Q: What does PBEsol ΔSCF on r²SCAN+rVV10 geometries give for a surface Ta atom (bonded to 5 N, and to Cl of the adsorbate; 0.7 Å below the adsorbate-free surface's top heavy atom; one of 2 alike) beside intact adsorbed MoOCl4 on bare cubic TaN(100), distorted (coverage 0.65 per nm²) (remark: its lab check passed, but had no case like this; the thin slab distorts; the surface is metastable, as it has a lower form; partly dissociated, with a bond stretched by over 18%; the slab is probably too thin, so it may be 0.4 eV off; at best metastable, as a reacted form is lower)?
A: The Ta 4f7/2 chemical shift referenced to the substrate's own Ta 4f7/2 line is 0.01 eV.